DFT results

- tetragonal Zr₃OsC (No. 123): r2SCAN average volume per atom 17 Å³ per atom
- tetragonal Co₂InSe₃ (No. 119): r2SCAN average volume per atom 23 Å³ per atom